N-doped amorphous Ga-Zn-O (one N_O, Ga:Zn = 1:5), at an O site with original bond lengths of 1.88 and 1.90 Å (Zn–O) and 1.98 Å (Ga–O), EF at the CBM, relative to ½N2 and ½O2
functional: hybrid DFT (HSE06)
remark: a learned potential made the glass; not checked against measurements, and a related check on crystals missed; a single hole may be bound too weakly; one site in one model
charged-state formation energy (q = 0): 4.66 eV

AlFI* on Al-terminated Al3Ti(110)
functional: r2SCAN+rVV10//rev-vdW-DF2
remark: the same calculation in rev-vdW-DF2 missed its lab check
formation energy w.r.t. Al(s) + HF(g) + HI(g) + H2(g): -3.86 eV

MoCl* on Si-terminated Mo5Si3(110)
functional: RPBE//rev-vdW-DF2
remark: the same calculation in rev-vdW-DF2 missed its lab check
E_form (ref. Mo(s), HCl(g), H2(g)): -0.54 eV

nitrogen incorporated in place of oxygen in an amorphous oxide of In, Ga and Zn in the atomic ratio 2:2:1, at an O site with original bond lengths of 1.86 and 1.92 Å (Ga–O) and 2.17 Å (In–O), EF at the CBM, relative to ½N2 and ½O2
functional: DFT (r2SCAN)
remark: a learned potential made the glass; not checked against measurements, and a related check on crystals missed; one site in one model
charged-state formation energy (q = +1): 5.65 eV
charged-state formation energy (q = -1): 3.81 eV

an O vacancy near the interface of amorphous SiO2 on amorphous InGaZnO4, 0.8 Å into the amorphous InGaZnO4 from interface 1, at a site bonded to 1 Ga + 1 In + 1 Si, Fermi level at the VBM of amorphous InGaZnO4, against O2 molecules
functional: hybrid DFT (HSE06)
remark: one site in one model; not checked against measurements
ΔHf (q = +1): 2.31 eV
ΔHf (q = 0): 4.92 eV

CCF2 adsorbed on the Ir(111) surface
functional: r2SCAN+rVV10//rev-vdW-DF2
remark: the same calculation in rev-vdW-DF2 missed its lab check
energy of formation from CH4(g), HF(g) and H2(g): 3.06 eV

CCHC adsorbed on Rh(111) precovered with 4.0 N per nm², 1.01 nm² cell
functional: optB88-vdW//rev-vdW-DF2
remark: the same calculation in rev-vdW-DF2 missed its lab check on clean surfaces
E_form using CH4 gas and H2 gas as references: 4.50 eV
shift in adsorption energy vs. the clean surface (positive if weaker): 0.50 eV

CH3C(O)CHC(CH2)O adsorbed on Ni(111)
functional: r2SCAN+rVV10//rev-vdW-DF2
remark: the same calculation in rev-vdW-DF2 missed its lab check
energy of formation from CH4(g), H2O(g) and H2(g): 4.86 eV

amorphous indium zinc oxide (In:Zn = 1:5 in atomic ratio) with interstitial oxygen, at a site where it rests at charge 0 as a peroxide ion, with O bonded to Zn at 2.05 Å, In at 2.39 Å, and O bonded to Zn at 2.03 Å, Zn at 2.22 Å, Fermi level at the conduction band minimum, against ½O2
functional: HSE06 (relaxed in HSE06)
remark: a learned potential made the glass; not checked against measurements, and a related check on crystals missed; one site in one model
charged-state formation energy (q = 0): 0.42 eV
charged-state formation energy (q = -1): 0.53 eV
charged-state formation energy (q = -2): -0.42 eV

CH2C(O)CHC(CH2)O adsorbed on the Ru(0001) surface
functional: r2SCAN+rVV10//rev-vdW-DF2
remark: the same calculation in rev-vdW-DF2 missed its lab check
energy of formation from CH4(g), H2O(g) and H2(g): 4.00 eV

cyclo[CCCHCHCH] adsorbed on Al/Ni-terminated NiAl(110)
functional: r2SCAN+rVV10//rev-vdW-DF2
remark: the same calculation in rev-vdW-DF2 missed its lab check
E_form using CH4 gas and H2 gas as references: 7.11 eV

SiCl2N(CH3)2 adsorbate on a Si/Ti-terminated (131) slab of C54-type TiSi2 (bulk axes a < b < c)
functional: r2SCAN+rVV10//rev-vdW-DF2
remark: the same calculation in rev-vdW-DF2 missed its lab check; some starts fell apart, so it may be short-lived
E_f vs. CH4(g), NH3(g), SiH4(g), HCl(g) and H2(g): -2.28 eV